Computed values

With HSE, we obtain for Cu2 Mg1 S4 Si1 in Pmn2_1 (ε_biax = +1% in the (001) plane) a longest distance from Mg to its first shell of neighbours of 2.491 Å.
Calculations on Cd1 Mg1 O6 Sn4 in Pm (ε_biax = -1% in the (001) plane) with r²SCAN+D3(BJ) yield a longest distance from Mg to its first shell of neighbours of 2.020 Å and a strain normal to the (001) plane of 1.310 %.
Calculations on Mg1 S4 Ta2 in Imm2 (under an applied pressure of 16 GPa) with HSE yield a longest distance from Mg to its first shell of neighbours of 2.472 Å and a change in volume of -11.31 %.
Calculations on high-pressure clinoenstatite (MgSiO3) in C2/c (ε_biax = +2% in the (100) plane) with r²SCAN yield a longest distance from Mg to its first shell of neighbours of 2.494 Å and a strain normal to the (100) plane of -0.514 %.
With r²SCAN, we obtain for Cd3 Mg1 S2 Se2 in Cmmm (+0.5% uniaxial strain parallel to [010]) a longest distance from Mg to its first shell of neighbours of 2.773 Å and a mean transverse strain of -0.139 %.
With HSE, we obtain for MgHgZn2TeSe3 in Cm (-1.5% biaxial strain in the (001) plane) a longest distance from Mg to its first shell of neighbours of 2.752 Å and a strain normal to the (001) plane of 1.799 %.
Calculations on MgCd2SnO4 in Imm2 (at 5 GPa) with r²SCAN yield a longest distance from Mg to its first shell of neighbours of 1.994 Å and a change in volume of -16.55 %.
Calculations on In3 La1 Mg1 Pt1 in Pmma (ε_biax = -3% in the (001) plane) with r²SCAN yield a longest distance from Mg to its first shell of neighbours of 2.580 Å and a strain normal to the (001) plane of 2.491 %.
Calculations on La1 Lu1 Mg1 O4 in Aem2 (under an applied pressure of 6 GPa) with r²SCAN yield a longest distance from Mg to its first shell of neighbours of 2.048 Å and a change in volume of -3.909 %.
Calculations on Mg4Sn3 in Immm with r²SCAN yield a longest distance from Mg to its first shell of neighbours of 3.341 Å.
With HSE06+D3, we obtain for MgSn2O3 in C2/m (-2% biaxial strain in the (001) plane) a longest distance from Mg to its first shell of neighbours of 2.001 Å and a strain normal to the (001) plane of 0.259 %.
With r²SCAN, we obtain for BaMg2Si2O7 in C2/c (+1.5% biaxial strain in the (001) plane) a longest distance from Mg to its first shell of neighbours of 2.237 Å and a strain normal to the (001) plane of -1.177 %.
Calculations on LiMgLa2Ru2Si4 in C222 (+1.5% biaxial strain in the (001) plane) with r²SCAN yield a longest distance from Mg to its first shell of neighbours of 2.552 Å and a strain normal to the (001) plane of -1.157 %.
With r²SCAN, we obtain for Ge1 Mg2 O6 Si1 in Cc (-2.4% uniaxial strain parallel to [001]) a longest distance from Mg to its first shell of neighbours of 2.339 Å and a mean transverse strain of 0.544 %.
With HSE, we obtain for Mg1 O12 V5 in C2 (+1% uniaxial strain parallel to [100]) a longest distance from Mg to its first shell of neighbours of 2.159 Å and a mean transverse strain of -0.313 %.
Calculations on Mg4 S7 Sn3 in Imm2 (under an applied pressure of 1.5 GPa) with HSE yield a longest distance from Mg to its first shell of neighbours of 2.757 Å and a change in volume of -2.322 %.
With r²SCAN, we obtain for Mg6 Pt5 Rh1 in Cmmm (-3% uniaxial strain parallel to [010]) a longest distance from Mg to its first shell of neighbours of 3.439 Å and a mean transverse strain of 1.516 %.
With HSE, we obtain for Mg2 N4 Si1 Ti1 in Pmn2_1 (ε_biax = +1% in the (001) plane) a longest distance from Mg to its first shell of neighbours of 2.130 Å and a strain normal to the (001) plane of -1.042 %.
Calculations on Mg1 Pb1 Se5 Sn3 in Cm (-0.5% uniaxial strain parallel to [001]) with HSE yield a longest distance from Mg to its first shell of neighbours of 2.849 Å.
Calculations on α-Mg2V2O7 (-2% uniaxial strain parallel to [010]) with HSE yield a longest distance from Mg to its first shell of neighbours of 2.192 Å and a mean transverse strain of 0.611 %.
With r²SCAN, we obtain for Mg3Sc2Co2 in C2/m (-1.6% uniaxial strain along [001]) a longest distance from Mg to its first shell of neighbours of 3.344 Å and a mean transverse strain of 0.531 %.
With r²SCAN, we obtain for Ag1 Cu1 Mg1 Zn6 in Cm (ε_biax = -0.75% in the (010) plane) a longest distance from Mg to its first shell of neighbours of 2.846 Å and a strain normal to the (010) plane of 0.823 %.
Calculations on Mg1 O4 Ti2 in Cmcm (ε_biax = -1.5% in the (001) plane) with r²SCAN yield a longest distance from Mg to its first shell of neighbours of 2.172 Å and a strain normal to the (001) plane of 1.047 %.
With HSE, we obtain for Mg2Zn4Se5Te in Cm (-1% biaxial strain in the (100) plane) a longest distance from Mg to its first shell of neighbours of 2.712 Å and a strain normal to the (100) plane of 0.674 %.
With HSE, we obtain for As1 Ca1 Mg1 P1 Sr1 in Cmc2_1 a longest distance from Mg to its first shell of neighbours of 2.751 Å.
With HSE, we obtain for Mg1 Si1 Sr1 in Pnma a longest distance from Mg to its first shell of neighbours of 2.970 Å.